Computed values

r2SCAN predicts that NiPS (space group P2<sub>1</sub>/c) has a minimum distance between any two atoms of 2.144 Å. HSE06 gives In<sub>3</sub>P<sub>2</sub>As (space group C2) a minimum distance between any two atoms of 2.556 Å. r2SCAN gives BaIn3Bi2 (space group C2/m) a minimum distance between any two atoms of 2.911 Å. PBEsol predicts that Al<sub>4</sub>Mg<sub>2</sub>Sr<sub>3</sub> (space group C2/m) has a minimum distance between any two atoms of 2.722 Å. PBEsol predicts that Ni<sub>2</sub>PtFe<sub>6</sub> (space group C2/m) has a minimum distance between any two atoms of 2.439 Å. r2SCAN predicts that Cd<sub>2</sub>BaCs<sub>2</sub>Te<sub>4</sub> (space group C2/m) has a minimum distance between any two atoms of 2.784 Å. r2SCAN predicts that La2Mo2C3 (space group C2/m) has a minimum distance between any two atoms of 2.054 Å. r2SCAN predicts that Sr2ZnGeN (space group P21/m) has a minimum distance between any two atoms of 1.901 Å. PBEsol predicts that CoRh<sub>4</sub> (space group C2/m) has a minimum distance between any two atoms of 2.590 Å. r2SCAN predicts that NbRh (space group P21/m) has a minimum distance between any two atoms of 2.612 Å. HSE06 predicts that Zn<sub>2</sub>SiF<sub>8</sub> (space group C2/m) has a minimum distance between any two atoms of 1.686 Å. PBEsol predicts that Ge<sub>4</sub>C (space group C2/m) has a minimum distance between any two atoms of 1.996 Å. r2SCAN gives PdAgO2 (space group C2/m) a minimum distance between any two atoms of 2.013 Å. PBEsol gives InAg (space group P2<sub>1</sub>/m) a minimum distance between any two atoms of 2.819 Å. HSE06 predicts that Li3SbO4 (space group P2/c) has a minimum distance between any two atoms of 1.931 Å. r2SCAN gives CuAuSr<sub>2</sub> (space group P2<sub>1</sub>/m) a minimum distance between any two atoms of 2.665 Å. r2SCAN predicts that ordered Ta<sub>0.5</sub>Nb<sub>0.5</sub>Ge<sub>2</sub> (space group C2/m) has a minimum distance between any two atoms of 2.764 Å. HSE06 gives BaNb<sub>2</sub>O<sub>6</sub> (barium metaniobate) (space group C2/m) a minimum distance between any two atoms of 1.797 Å. r2SCAN predicts that TiZrTe<sub>3</sub> (space group P2<sub>1</sub>/m) has a minimum distance between any two atoms of 2.746 Å. r2SCAN predicts that HfTiN2 (space group C2/m) has a minimum distance between any two atoms of 2.056 Å. r2SCAN predicts that In2GaAlTe4 (space group C2) has a minimum distance between any two atoms of 2.641 Å. r2SCAN gives Ga3BNAs3 (space group Cm) a minimum distance between any two atoms of 1.531 Å. r2SCAN gives Au<sub>2</sub>PtLa<sub>8</sub> (space group C2/m) a minimum distance between any two atoms of 3.009 Å. r2SCAN gives Ga<sub>2</sub>InAsSb<sub>2</sub> (space group Cm) a minimum distance between any two atoms of 2.461 Å.